Q: What does ωB97M-V//ωB97X-D3(BJ) give for TiCl₂Br₂ → TiClBr₂ + Cl (gas phase) (remark: not checked against measurements; unsure, as CCSD(T) disagrees)?
A: The bond cleavage energy at 0 K is 3.60 eV.

Q: What does LDA on r2SCAN+rVV10 geometries give for an isolated slab with 6 metal-atom layers built from bulk antipolar Pbca HfO₂ in the (100) orientation (indices for (a, b, c) = (10.0, 5.2, 5.0) Å, 1 NH₃(ads) per 26 Å² on each side) (remark: not checked against measurements; sensitive to the arrangement of H)?
A: The vacuum-level difference ΔE_vac between the two sides (absolute value) is 0.01 eV.

Q: What does harmonic transition-state theory on optB88-vdW//rev-vdW-DF2 give for the reaction CH3NC(CH3)NC* + O* → CH2NC(CH3)NC* + OH* on Ru(0001) (remark: the same calculation in rev-vdW-DF2 missed its lab check on barriers)?
A: The 200 °C forward rate constant per site at unit coverages, log10(k/s⁻¹) is -1.2, the 300 °C forward rate constant per site at unit coverages, log10(k/s⁻¹) is 1.2, the 400 °C forward rate constant per site at unit coverages, log10(k/s⁻¹) is 2.9 and the 300 °C reverse rate constant per site at unit coverages, log10(k/s⁻¹) is 4.4.

Task: estimate the r2SCAN+rVV10 result for N₂ on an initially clean (10-10) surface of AlN (associative (non-dissociative) adsorption at 1.08 nm⁻²).
Answer: length of the shortest adsorbate-to-surface N-Al bond 2.13 Å and largest change in d(N–N) from the free to the adsorbed molecule 0.001 Å

Task: estimate the ωB97M-V//ωB97X-D3(BJ) result for the gas-phase dissociation BF3(OMe2) → BF3 + Me2O (remark: not checked against measurements).
Answer: bond cleavage energy at 0 K 0.60 eV

Task: estimate the RPBE result for an ordered substitutional alloy with C occupying 1/16 of the Si sites in Si [Fd-3m, no. 227] (neutral Si₁₅C supercell, space group F-43m, (111)[11-2] shear, all other stress components relaxed).
Answer: τ_true(γ = 1.4%) 0.78 GPa, τ_true(γ = 3.5%) 1.88 GPa, τ_true(γ = 7%) 3.54 GPa, τ_true(γ = 10.5%) 4.92 GPa, τ_true(γ = 14%) 5.85 GPa and τ_true(γ = 17.5%) 6.58 GPa

Task: estimate the rev-vdW-DF2//PBE0-D3(BJ) result for the gas-phase reaction SiBr3N(CH3)2 → SiBr3NCH3 + CH3.
Answer: reaction enthalpy at 298 K 349.5 kJ mol⁻¹

Q: What does PBEsol ΔSCF on r2SCAN+rVV10 geometries give for a surface Al atom (bonded to 3 O, and to O of the adsorbate; 0.3 Å above the adsorbate-free surface's top heavy atom) beside intact adsorbed Si(OEt)4 on bare (0001) surface of α-Al₂O₃ (θ = 0.73 nm⁻²) (remark: its lab check passed, but had no case like this)?
A: The aluminum 2p3/2 core-electron binding energy shift (ΔCEBE) from the same level in the substrate is -0.02 eV.

Task: estimate the ωB97X-D3(BJ) result for gaseous AlCl2(SMe) (name: dichloro(methanethiolato)aluminium).
Answer: zero-point vibrational energy (ZPVE) 1.175 eV, lowest harmonic vibrational wavenumber 50 cm^-1 and highest vibrational frequency in the harmonic approximation 3191 cm^-1

Task: estimate the LC-ωPBE-D3(BJ)/SMD//B3LYP-D4 result for the aqueous cleavage of the Si-O bond of Si(OH)3-OSi(OH)3 (a cluster model of SiO2) by HF with H3O⁺ (3 further explicit waters, etchant at 1 mol/L, its parts already together, associative path) (remark: this method missed its lab check).
Answer: overall free-energy barrier ΔG‡ (25 °C, largest climb from the reactants or any earlier minimum) 63.3 kJ mol⁻¹ and log10 of the per-bond transition state theory rate in s⁻¹ at 25 °C with 1 M preformed etchant complex 1.7

Q: What does r²SCAN give for pristine, atomically flat bcc W(110) (surface unit cell of area 114 Å²) (remark: not checked against measurements)?
A: The k∥-conserving fraction of electron reflection is 1 and the R_inter (fraction of electrons reflected into another band) is 0.04.

Task: estimate the PBEsol + Boltzmann transport with a constant mean free path result for BaRh2P2 [I4/mmm] (r2SCAN structure) (remark: not checked against measurements).
Answer: orbital magnetoresistance with the field perpendicular to the current (three-axis average, field × mean free path = 100 T nm) 0.92 %, orbital magnetoresistance with the field perpendicular to the current (three-axis average, field × mean free path = 1000 T nm) 31 %, orbital LMR at B × MFP = 100 T nm (mean of three axes) 0.39 % and orbital LMR at B × MFP = 1000 T nm (mean of three axes) 13 %